Computed values

- alpha-dilanthanum trisulfide, V_S, on the 4c site with fractional coordinates (0.37, 0.25, 0.57): DD-RSH-CAM (remark: further charges may be stable) (+2/+1) CTL above the VBM 1.84 eV, (+2/+1) CTL below the CBM 0.08 eV, (+1/0) CTL above the VBM 1.90 eV, (+1/0) CTL below the CBM 0.02 eV